First-principles data

Q: What does GGA-PBEsol give for Si substituting for Al (SiAl) (site 2 of 5) in In<sub>2</sub>Al<sub>5</sub>As<sub>7</sub> (Cm) (1-in-15 replacement) (remark: doubtful)?
A: The substitution energy is 1.53 eV.

Q: What does AM05 give for a neutral Lu vacancy (site 2 of 2) in CaLu2Po4 (P2/m) (28-atom cell)?
A: The computed widest gap near the Fermi level is 0.506 eV and the computed gap between filled and empty levels is 0.000 eV.

Task: estimate the GGA-PBEsol result for Fe substituting for B in chalcopyrite CuBSe2 (I-42d) (1 in 10) (remark: doubtful: the moment doesn't fit the electron count, so bands are partly filled on this k-mesh).
Answer: net spin moment of the cell 4.185 μB and largest spin moment on one atom 3.006 μB

Q: What does HISS give for a (001)-oriented Sc<sub>2</sub>GaSn<sub>3</sub> surface (I4<sub>1</sub>/amd) (d<sub>slab</sub> = 22.6 Å) (remark: doubtful: it includes the strain energy of another functional's geometry)?
A: The surface energy is 0.96 J/m².

Task: estimate the r2SCAN meta-GGA result for a neutral Cu vacancy (VCu) in Sr<sub>2</sub>NiCuAs<sub>2</sub> (P-6m2) (24-site supercell) (remark: doubtful).
Answer: density of states within about 0.4 eV of the Fermi level 0.505 states/eV per atom

Q: What does HSE06 hybrid DFT give for a neutral Ga-on-As antisite (site 3 of 3) in Ga6PAs5 (P-4m2) (24-atom cell, from the pure elements) (remark: doubtful: it includes the strain energy of another functional's geometry)?
A: The defect formation energy is 2.58 eV.

Q: What does HISS give for the (010) surface of NiAu5Cu6 (Cmmm) (11.7 Å film) (remark: doubtful)?
A: The density of states within about 0.2 eV of the Fermi level is 0.165 states/eV per atom.

Task: estimate the vdW-DF-C09 result for a (010)-oriented La<sub>6</sub>C<sub>2</sub>N surface (C2/m) (d<sub>slab</sub> = 3.6 Å).
Answer: density of states within about 0.2 eV of the Fermi level 1.368 states/eV per atom